Calculated properties

Compound; System; Theory; Remark; Result
amorphous SiBCN with 8% H (modelled as Si28B24N54C8H10); reaction B-C + CH3OH → B-OCH3 + H-C of one molecule with one B-C bond, at one 1.6 Å bond picked as typical, with the attacked B bonded to 2 N and 1 C, and the leaving C to 2 B and 2 Si at angles of 92°, 118° and 121° to the bond; PBE0-D3(BJ) on r2SCAN+rVV10 geometries; "barely checked against measurements; the glass is a bond-switching model; other bonds change too; this glass's gap and easiest reactions may be those of defects; probably about 0.2 eV too low, to judge by coupled cluster on molecules; includes the molecule's move from another atom, where it may react more easily"; ΔE‡ relative to the molecule's lowest minimum beside the bond 3.27 eV
otherwise adsorbate-free Si(001)-(2×1) capped by one monolayer of Ge; "reaction GeH3* → GeH2* + H* (decomposition of an adsorbed fragment; the group's H moves to a surface Ge atom that is three or more bonds from its site, and its Ge atom bonds to a surface Ge atom that is two bonds from its site) at the two atoms of one dimer (Ge-GeH3 and Ge-H), slab model with a 2.36 nm² lateral cell"; r2SCAN+rVV10; "this method missed its lab check on barriers; a state with two lone dangling bonds may have a lower, spin-polarized form"; "E_act 0.98 eV; barrier for the reverse reaction 1.04 eV"
(111) surface of nickel carrying 4.8 Br per nm² on the terrace; etch step *NiBr + *Br → NiBr2(g) (the Ni is an adatom, and takes Br from the terrace), periodic surface cell, 0.83 nm² in area; RPBE//r2SCAN+rVV10; "not checked against measurements; another form of the site takes a further ligand with no barrier"; "E_act 0.00 eV; reverse barrier height referenced to the adsorbed products 0.60 eV"
low-cristobalite SiO2(101) carrying 2.4 TMS-capped sites (OSiMe3) and 2.4 OH per nm²; reaction O-H* + WF6 → O-WF5* + HF (first ligand exchange), simulation box cross-sectional area: 1.63 nm2; rev-vdW-DF2//r2SCAN+rVV10; r2SCAN+rVV10 missed its lab check on barriers; "activation energy from the adsorbed state 1.02 eV; transition-state energy relative to the separated reactants 0.80 eV; reverse activation barrier E_a,r with respect to the adsorbed products 1.04 eV; overall barrier height including desorption, max(E_j − E_i) over all states i and later states j 1.02 eV"
hydroxylated bixbyite In2O3(111), with 3.4 bridging OH per nm²; reaction OH* + N2H4 → NHNH2* + H2O (surface group's replacement), 1.78 nm² cell; HSE06-D3(BJ)//r2SCAN+rVV10; "not checked against measurements; the barrier may be largely the molecule's release from another site"; "activation energy from the adsorbed state 0.79 eV; transition-state energy relative to the separated reactants -0.56 eV; E_b,rev referenced to the adsorbed products 0.44 eV; energetic span δE, max(E_j − E_i) with state j after state i, desorption included 1.00 eV"
bare rutile TiO2(110); ligand transfer O* + PCl3 → O-PCl2* + Cl*, which hands Cl to a top Ti atom (originally bonded to 5 O), 1.15 nm² cell; r2SCAN+rVV10; "not checked against measurements; a higher saddle may lie on the way; a lower path may exist; a spin crossing wasn't calculated; its electronic state is in doubt; other bonds change too; sensitive to the slab's thickness; the saddle covers only a later part of the step; the surface has already gained unpaired spins"; "activation energy from the adsorbed state 0.01 eV; max_(i<j) (E_j − E_i) along the reaction path 0.01 eV"
a-HfSiO4; reaction Si-O + CH3OH → Si-OCH3 + H-O of one molecule with one Si-O bond, for one 1.62 Å Si–O bond chosen for a low-energy transition state, attacked Si bonded to 4 O, leaving O bonded to 1 Si and 2 Hf at 93° and 171° to that bond; r2SCAN on r2SCAN+rVV10 geometries; "barely checked against measurements; a learned potential made the glass; other bonds change too; probably about 0.2 eV too low, to judge by coupled cluster on molecules; the search is unsure in glasses with a metal; the highest of 2 saddles; includes the molecule's move from another atom, where it may react more easily; the attacked bond doesn't fully break; a higher saddle may lie on the way"; ΔE‡ relative to the molecule's lowest minimum beside the bond 1.33 eV
clean Ge(111)-2×2 with adatoms; "reaction SnH4(g) → SnH3* + H* (dissociative adsorption; SnH3 goes to the Ge rest atom and H to the Ge adatom) at an adatom and the nearest rest atom (bare Ge and bare Ge), 1.66 nm² cell"; rev-vdW-DF2//r2SCAN+rVV10; "r2SCAN+rVV10 missed its lab check on barriers; a barrierless path may exist; a lower path may exist"; "activation energy from the adsorbed state 0.53 eV; transition-state energy relative to the separated reactants 0.25 eV; barrier for the reverse reaction 1.19 eV; ΔE‡_overall, largest rise from any state to a subsequent one 0.53 eV"
pristine (10-10) facet of hexagonal wurtzite ZnO; "etch step (*F)(*O)3ZnF → the surface without it + ZnF2(g) (ZnF2 leaving; once the site has reacted with 2 HF), simulation box with 1.34 nm² in-plane area"; rev-vdW-DF2//r2SCAN+rVV10; "not checked against measurements; a higher saddle may lie on the way; it's only for a move to another site; the saddle may be that of another motion"; "forward barrier height ΔE‡ 2.30 eV; reverse activation barrier with respect to the adsorbed final state 0.69 eV; maximum energy increase from any state to any later state along the reaction path, counting desorption 3.02 eV"
hydroxylated monoclinic HfO2(-111), with 2.3 terminal OH and 2.3 bridging OH per nm²; "reaction O-AlMe2* + H2O → O-AlMe(OH)* + CH4 (co-reactant's ligand exchange; following O-H* + AlMe3 → O-AlMe2* + CH4; the grafted Al is bonded to one O and one OH of the surface), 1.31 nm² cell"; rev-vdW-DF2//r2SCAN+rVV10; "r2SCAN+rVV10 missed its lab check on barriers; a higher saddle may lie on the way; the barrier may be largely the molecule's release from another site"; "activation energy from the adsorbed state 0.94 eV; transition-state energy relative to the separated reactants -0.34 eV; reverse activation barrier E_a,r with respect to the adsorbed products 2.11 eV"
adsorbate-free GaSb(110); "etch step *GaCl + HCl(g) → *GaCl-Cl + H (on 1 Sb) (HCl splitting its H-Cl bond; once the site has reacted with 1 HCl), simulation box with 1.58 nm² in-plane area"; r2SCAN+rVV10; "not checked against measurements; a higher saddle may lie on the way; the saddle covers only a later part of the step"; "activation energy from the adsorbed state 0.34 eV; transition-state energy relative to the separated reactants -0.30 eV"
hydrogen-terminated In0.25Ga0.75N(0001) surface; reaction H* + H* → H2(g) (recombinative desorption) at two neighbouring top atoms (Ga-H and Ga-H), H-covered to 0.75 monolayer, 1.11 nm² periodic surface cell; rev-vdW-DF2//r2SCAN+rVV10; "r2SCAN+rVV10 missed its lab check on barriers; one random arrangement of the alloy"; "E_act 2.24 eV; E_b,rev referenced to the adsorbed products 0.33 eV"
amorphous InGaZnO4; reaction Ga-O + H2O → Ga-OH + H-O of one molecule with one Ga-O bond, at the bond with the lowest transition state found; rev-vdW-DF2 on r2SCAN+rVV10 geometries; "barely checked against measurements; a learned potential made the glass; probably about 0.2 eV too low, to judge by coupled cluster on molecules; the search is unsure in glasses with a metal; the molecule may have easier ways to react; a higher saddle may lie on the way; includes the molecule's move from another atom, where it may react more easily"; ΔE‡ relative to the molecule's lowest minimum beside the bond 0.98 eV
Si(100)-(2×1), with one Cl on each dimer atom; "etch step Cl(g) → Cl (on its neighbour Si), with the surface's C-Si (the named bond) parted (the first reaction of Cl• near the C-Si dimer bond of (*Si)2(*SiCl)CCl; C in place of the reacting Si atom), 1.18 nm² cell"; r2SCAN+rVV10; "this method missed its lab check on barriers; another bond may react more easily; semilocal DFT tends to lower or remove radicals' barriers; the etchant has already bound at the start; the saddle may be that of another motion"; ΔE‡ from an intermediate 0.65 eV
bare In0.5Ga0.5As(110); "etch step (*As)(*Cl)GaCl2 → the surface without it + GaCl3(g) (GaCl3 leaving; once the site has reacted with 3 Cl2), 1.46 nm² cell"; RPBE//r2SCAN+rVV10; "not checked against measurements; no saddle was found; the alloy is an ordered stand-in"; E_act -0.02 eV
NH2/NH-terminated a-Si3N4 (4.3 NH2 nm⁻², 4.3 NH nm⁻²); "etch step (*N)SiF3 + HF(g) + HF(g) → *NH + HF(g) + SiF4(g) (HF breaking the last Si-N back bond, with a second HF as the proton's relay; once the site has reacted with 2 HF; the site also has a dative bond to *NH2), pentacoordinate Si, starting bonds 1.61/1.61/1.63 Å to F and 1.73/2.15 Å to N, dissociation of the 1.73 Å bond, 1.16 nm² per cell"; HSE06-D3(BJ)//r2SCAN+rVV10 with a CCSD(T) cluster correction; "r2SCAN+rVV10 missed its lab check on barriers; a barrierless path may exist; a higher saddle may lie on the way; its edge-sharing tetrahedra may be unusually reactive; one patch of a glass that a learned potential made; one site of one small amorphous model; the relay never takes the proton; the saddle covers only part of the step; the surface is metastable, as it has a lower form"; "activation energy from the adsorbed state 1.64 eV; transition-state energy relative to the separated reactants 0.31 eV; backward barrier from a reaction intermediate 1.88 eV"
a-SrTiO3; reaction Sr-O + H2 → Sr-H + H-O of one molecule with one Sr-O bond, via the lowest-energy TS located among the bonds studied; rev-vdW-DF2 on r2SCAN+rVV10 geometries; "barely checked against measurements; a learned potential made the glass; probably about 0.2 eV too low, to judge by coupled cluster on molecules; the search is unsure in glasses with a metal; reducing the cations instead may be far more favourable; the attacked bond doesn't fully break; includes the molecule's move from another atom, where it may react more easily"; ΔE‡ relative to the molecule's lowest minimum beside the bond 0.27 eV
bare β-Ga2O3(010); etch step CH2F2(g) → CH2F (on 1 O) + F (on 2 Ga), with the surface's O-Ga formed (CH2F2 breaking its C-F bond), 1.37 nm² cell; r2SCAN+rVV10; "not checked against measurements; the surface is metastable, as it has a lower form"; "activation energy from the adsorbed state 1.18 eV; transition-state energy relative to the separated reactants 0.30 eV; reverse activation barrier 2.77 eV"
bare 4H-SiC(11-20); etch step CH2F2(g) → CH2 (on 1 Si) + 2 F (each on 1 Si) (CH2F2 breaking its C-F bond), 1.07 nm² cell; RPBE//r2SCAN+rVV10; "not checked against measurements; a lower path may exist; a spin crossing wasn't calculated; its electronic state is in doubt"; "activation energy from the adsorbed state 0.43 eV; transition-state energy relative to the separated reactants 0.47 eV; reverse activation barrier, E_a,rev 2.77 eV; max_(i<j) (E_j − E_i) along the reaction path 0.47 eV"
clean Ge(001)-2×1; "reaction AsH3(g) → AsH2* + H* (dissociative adsorption; AsH2 goes to the B atom and H to the Ge atom) at the two atoms of one dimer (bare Ge and bare B), 2.56 nm² cell"; RPBE//r2SCAN+rVV10; r2SCAN+rVV10 missed its lab check on barriers; "activation energy from the adsorbed state 0.60 eV; transition-state energy relative to the separated reactants 0.31 eV; barrier for the reverse reaction 1.21 eV"
clean copper (111) surface; "reaction Et* + H* → C2H6 (ligand's removal by adsorbed hydrogen; following C2H6 → Et* + H*), slab model with a 0.88 nm² lateral cell"; rev-vdW-DF2//r2SCAN+rVV10; not checked against measurements; "E_act 0.53 eV; E_b,rev referenced to the adsorbed products 1.47 eV"
ZnF2(110) with one added ZnF2 unit; ligand transfer F* + AlCl(CH3)2 → CH3* + AlFCl(CH3), which hands CH3 to the added Zn atom (originally bonded to 5 F), periodic surface cell, 1.65 nm² in area; HSE06-D3(BJ)//r2SCAN+rVV10; "r2SCAN+rVV10 missed its lab check on barriers; a higher saddle may lie on the way; a surface atom is also pulled from its site"; "activation energy from the adsorbed state 0.39 eV; transition-state energy relative to the separated reactants -1.93 eV; reverse barrier height referenced to the adsorbed products 0.83 eV"
a-Si2N2O; reaction Si-N + CH3OH → Si-OCH3 + H-N of one molecule with one Si-N bond, for a single 1.73 Å bond selected for its low transition-state energy, attacked Si coordinated by 1 O and 3 N, leaving N by 3 Si at 93° and 156° to that bond; PBE0-D3(BJ) on r2SCAN+rVV10 geometries; "barely checked against measurements; a learned potential made the glass; other bonds change too; probably about 0.2 eV too low, to judge by coupled cluster on molecules; includes the molecule's move from another atom, where it may react more easily; the attacked bond doesn't fully break; a higher saddle may lie on the way"; ΔE‡ relative to the molecule's lowest minimum beside the bond 0.99 eV
adsorbate-free MgO(100); ligand transfer O* + SOBr2 → O-SOBr* + Br*, which hands Br to a top Mg atom (originally bonded to 5 O), periodic surface cell, 1.41 nm² in area; RPBE//r2SCAN+rVV10; "not checked against measurements; the ligand ends on another atom"; "activation energy from the adsorbed state 0.48 eV; transition-state energy relative to the separated reactants 0.26 eV; reverse barrier (from the adsorbed state) 0.85 eV"